First-principles data

With r²SCAN, we obtain for Ti2Cu5Pd (I4/mmm) a volume of 13.4 Å³ per atom.
With r2SCAN+D3(BJ)+SOC, we obtain for zinc-blende ZnTe ((001)-plane biaxial strain: -1.5%, cell clamped out of plane) a calculated band gap of 1.74 eV. When unstrained ZnTe (cubic, F-43m) is measured, the band gap is 2.26 eV (300 K).